When Pd2InAl in P4/mmm is calculated with WC (remark: doubtful), the mean Fermi velocity ⟨vF⟩ is 8.008 10⁵ m/s. We ran hybrid DFT (HSE06) on CsZnAs in P4/nmm and found that its calculated VBM–CBM gap is 0.49 eV.